Calculated properties

| Compound | Symmetry | Method | Result |
|---|---|---|---|
| trigonal Ag1 Br9 Cs3 Mg2 | P-3m1 | HSE06 hybrid DFT | magnitude of the largest Ag magnetic moment within atomic spheres 0.25 Bohr magnetons |
| rhombohedral Ir3 Sc2 Sn2 | R3m | r2SCAN meta-GGA | ΔH_f -0.8 eV atom⁻¹ |